First-principles data

CCSD(T)//ωB97X-D3(BJ) run on reaction of SiHF3 with H2 to form SiH2F2 and HF in the gas phase (remark: the same calculation in ωB97M-V missed its lab check on activation energies) finished: enthalpy of the singlet transition state relative to the separated reactants at 298 K = 269.2 kJ/mol
PBE0-D3(BJ)//ωB97X-D3(BJ) run on gas-phase protolysis MoCp2Cl2 + CH3OH → Mo(CH3O)CpCl2 + CpH (remark: the same calculation in ωB97M-V missed its lab check on activation energies) finished: TS enthalpy relative to isolated reactants (triplet surface, T = 298 K) = 86.2 kJ/mol